Q: What does r2SCAN+SOC give for Ba2SrIn in P4/mmm, no. 123?
A: The atomic volume is 50.4 Å³ per atom.

Task: estimate the DFT (r2SCAN) result for MgRuPdIn in F-43m, no. 216 (-2.4% biaxial strain in the (111) plane).
Answer: atomic volume 15.5 Å³ per atom